Computed values

| formula | case | theory | remark | result |
|---|---|---|---|---|
| reaction SiH2SiH2* → 2 SiH2* on Co/Si-terminated CoSi(100) precovered with 12.8 Si per nm² | 1.17 nm² cell | rev-vdW-DF2 | this method missed its lab check on clean surfaces' barriers | reverse reaction barrier with respect to separately adsorbed products 1.00 eV; transition-state energy relative to that on the clean surface, both referenced to the gas phase 1.88 eV |
| F–H bond scission in adsorbed HF on Ru(0001) with a F precoverage of 9.8 × 10^14 cm⁻² | 1.02 nm² cell | optB88-vdW//rev-vdW-DF2 | the same calculation in rev-vdW-DF2 missed its lab check on clean surfaces' barriers; the barrier may be too high, as the path starts above the reactants' lowest state; the layer rearranges into a higher form than its reference, and a lower one may exist | reverse reaction barrier with respect to separately adsorbed products 1.15 eV; apparent activation energy relative to the gas-phase reactant 0.86 eV |
| reaction AlH(CH3)2* → AlH(CH3)* + CH3* on Al/Ni-terminated NiAl(110) precovered with 8.5 CO per nm² | 0.94 nm² cell | RPBE//rev-vdW-DF2 | the layer rearranges into a higher form than its reference, and a lower one may exist | reverse reaction barrier with respect to separately adsorbed products 0.19 eV |
| elementary step Si2H6* → SiH3SiH2* + H* on O-covered Mo(110) with 10.7 preadsorbed O atoms per nm² | 1.12 nm² cell | r²SCAN+rVV10//rev-vdW-DF2 | the same calculation in rev-vdW-DF2 missed its lab check on clean surfaces' barriers; the layer rearranges into a lower form than its reference; the layer rearranges into a higher form than its reference, and a lower one may exist; an adsorbed state may be short-lived; the layer has a lower arrangement that the search missed; the barrier may be too low, as DFT didn't follow the whole path | reverse reaction barrier with respect to separately adsorbed products 1.83 eV |
| the reaction O2* → 2 O* on Ir(111) precovered with 1.9 acac per nm² | 1.61 nm² cell, acac: acetylacetonate | RPBE//rev-vdW-DF2 | the barrier may be too high, as the path starts above the reactants' lowest state; the top lies below the separated reactants or products | reverse reaction barrier with respect to separately adsorbed products 2.38 eV |
| SiH4* dissociation to SiH3* + H* over Cl-precovered (10.3 nm⁻²), Si-terminated C54-TiSi2(111) | 1.36 nm² cell | r²SCAN+rVV10//rev-vdW-DF2 | the same calculation in rev-vdW-DF2 missed its lab check on clean surfaces' barriers; the surface itself rearranges; the layer rearranges into a lower form than its reference; an adsorbed state may be short-lived; the layer has a lower arrangement that the search missed; counts from the reactant's rearranged layer; the top may be too high, as its layer is in a higher form than the reactant's; may include a further rebuilding of the surface | reverse reaction barrier with respect to separately adsorbed products 0.83 eV |
| elementary step H2O* → OH* + H* on the Al termination of RuAl(100) at 20.5 nm⁻² O precoverage | 1.07 nm² cell | rev-vdW-DF2 | this method missed its lab check on clean surfaces' barriers; the surface itself rearranges; an adsorbed state may be short-lived; the layer rearranges into a higher form than its reference, and a lower one may exist; the layer has a lower arrangement that the search missed; the barrier may be too high, as the path starts above the reactants' lowest state; may include a further rebuilding of the surface | reverse reaction barrier with respect to separately adsorbed products 4.07 eV |
| the reaction Rh(acac)3* → Rh(CH3C(O)CHC(CH2)O)(acac)2* + H* on Rh(111) precovered with 23.5 B per nm² | 1.57 nm² cell, acac: acetylacetonate | RPBE//rev-vdW-DF2 | the surface itself rearranges; the layer rearranges into a higher form than its reference, and a lower one may exist; the layer has a lower arrangement that the search missed; the search may have missed a lower arrangement of the layer | reverse reaction barrier with respect to separately adsorbed products 2.85 eV |
| the reaction HCl* → Cl* + H* on Si-terminated tetragonal MoSi2(112) precovered with 8.1 Cl per nm² | 1.24 nm² cell | optB88-vdW//rev-vdW-DF2 | the same calculation in rev-vdW-DF2 missed its lab check on clean surfaces' barriers; the surface itself rearranges; the layer has a lower arrangement that the search missed; counts from the reactant's rearranged layer; the top may be too high, as its layer is in a higher form than the reactant's; may include a further rebuilding of the surface | reverse reaction barrier with respect to separately adsorbed products 1.21 eV |
| the reaction cyclo[CCHCHCHCH]* → cyclo[CCCHCHCH]* + H* on Al/Sc-terminated Al3Sc(111) precovered with 13.8 Al per nm² | 1.16 nm² cell | RPBE//rev-vdW-DF2 | the surface itself rearranges; an adsorbed state may be short-lived | reverse reaction barrier with respect to separately adsorbed products 0.72 eV |
| the reaction Al(acac)* → Al* + acac* on Al-terminated θ-CuAl2(001) precovered with 10.9 O per nm² | 1.46 nm² cell, acac: acetylacetonate | rev-vdW-DF2 | this method missed its lab check on clean surfaces' barriers; the surface itself rearranges; the layer has a lower arrangement that the search missed; the saddle has no imaginary mode on a rigid slab; counts from the reactant's rearranged layer; the top may be too high, as its layer is in a higher form than the reactant's; may include a further rebuilding of the surface; the barrier may be too low, as DFT didn't follow the whole path | reverse reaction barrier with respect to separately adsorbed products 2.54 eV |
| the reaction Si3H8* → SiH3SiH2* + SiH3* on Ni/Si-terminated NiSi(111) precovered with 2.6 Si per nm² | 1.16 nm² cell | RPBE//rev-vdW-DF2 | DFT didn't follow the whole path | reverse reaction barrier with respect to separately adsorbed products 2.04 eV; apparent activation energy relative to the gas-phase reactant 1.36 eV; transition-state energy relative to that on the clean surface, both referenced to the gas phase 0.21 eV |